According to PBEsol, a substitutional niobium impurity at the molybdenum site (Nb(Mo)) in a sheet of molybdenum diselenide (25% Nb doping) has a workfunction of 5.55 eV. At the PBE level, a (10-10) slab of B6N3AsP2 (space group P31m) (d_slab = 4.3 Å) shows a workfunction of 5.19 eV. According to PBEsol, the (001) surface of FeCo5 (space group P2/m) (18.1 Å film) has a workfunction of 5.23 eV. According to rev-vdW-DF2, a sheet of Fe2SSe (space group P4mm) (N = 2 layers) (remark: doubtful) has a workfunction of 5.00 eV. At the LDA level, a (010) slab of InAl4As4Sb (space group Imm2) (d_slab = 6.2 Å) shows a workfunction of 5.21 eV. At the PBE level, the (110) surface of NbTe4 (space group P4/mcc) (13.8 Å film) shows a workfunction of 3.82 eV. At the PBE+D4 level, a (010) slab of S-MgCuAl2 (d_slab = 9.2 Å) shows a workfunction of 3.67 eV. At the PBE level, a (110) slab of LaAu intermetallic (space group Pm-3m) (d_slab = 5.3 Å) shows a workfunction of 2.02 eV. At the r2SCAN level, a (001) slab of hafnium tantalum germanide (HfTa2Ge6) (space group C222) (d_slab = 20.5 Å) shows a workfunction of 4.26 eV. According to r2SCAN, a sheet of niobium molybdenum sulfide (NbMoS4) (space group Cm) (1-layer) has a workfunction of 6.16 eV. At the PBE level, a (0001) film of silver (thickness ≈ 14 Å) shows a workfunction of 4.41 eV. According to PBE, the (11-20) surface of WC-type MoN (space group P-6m2) (5.7 Å film) has a workfunction of 4.34 eV. Experimentally, MoN (phase not stated) has a work function of 5.33 eV (capacitor top electrode material). According to PW91, the (010) surface of WMo (space group Cmmm) (13.5 Å film) has a workfunction of 4.71 eV. According to r2SCAN, a (11-20) slab of TaCo2Cu intermetallic (space group P3m1) (d_slab = 5.3 Å) has a workfunction of 4.38 eV. At the PBE level, a (11-20) film of nickel(II) telluride (about 8 Å thick, with sulfur in place of the outermost tellurium) shows a workfunction of 5.11 eV. At the revPBE level, a (110) slab of Fe2CoNi intermetallic (space group P4/mmm) (d_slab = 6.2 Å) shows a workfunction of 4.46 eV. At the r2SCAN level, a (010) slab of hafnium titanium silicide (HfTiSi2) (space group P21/m) (d_slab = 3.7 Å) shows a workfunction of 4.20 eV. According to PBE, a (100) slab of titanium monosilicide (space group Cmmm) (d_slab = 7.3 Å) has a workfunction of 3.90 eV. According to PBEsol, a (100) slab of dimanganese antimonide (space group P4/nmm) (d_slab = 5.8 Å) (remark: not the ground state) has a workfunction of 4.24 eV. At the r2SCAN level, a (110) slab of B2 LuAu (d_slab = 20.0 Å) shows a workfunction of 3.66 eV. At the vdW-DF-C09 level, the (100) surface of IrNiSi2 (space group Pmn21) (7.0 Å film) shows a workfunction of 4.81 eV. At the PBE level, a (001) slab of WMo2 intermetallic (space group Fmmm) (d_slab = 20.0 Å) shows a workfunction of 4.15 eV. According to PBEsol, a (11-20) slab of WSiC2 (space group P63mc) (d_slab = 7.8 Å) has a workfunction of 4.75 eV. At the r2SCAN level, a (001) slab of ZrSi2-type hafnium digermanide (d_slab = 3.7 Å) shows a workfunction of 4.38 eV.